Calculations on La/Nb co-doped tetragonal ZrO2 (P42/nmc) with 6.25% La and 6.25% Nb on the cation sites (lattice-matched to the polar phase's (001) plane under 0% biaxial strain, own minimum-energy orientation, cation disorder from a single Zr28La2Nb2O64 SQS) with r2SCAN meta-GGA (remark: not checked against measurements) yield an ε∞ (mean) of 5.07.
With r2SCAN+rVV10, we obtain for tetragonal (P42/nmc) HfO2 (clamped to the polar phase's (011) plane at 0% biaxial strain, in its own lowest orientation) (remark: not checked against measurements) an ε∞ (mean) of 4.75.
Calculations on Fe-doped, O-deficient tetragonal ZrO2 (P42/nmc) with Fe on 18.8% of cation sites and compensating vacancies on 4.69% of O sites (stress-free, Zr26Fe6O61 SQS supercell, one configuration) with r2SCAN meta-GGA (remark: not checked against measurements; the tetragonal cell is distorted, and is tetragonal only on average) yield an ε∞ (mean) of 5.27.
With DFT (PBEsol), we obtain for Sc/Nb co-doped tetragonal ZrO2 (P42/nmc) with 3.12% Sc and 3.12% Nb on the cation sites (stress-free, Zr30ScNbO64 SQS supercell, one configuration) (remark: not checked against measurements) an ε∞ (mean) of 5.61.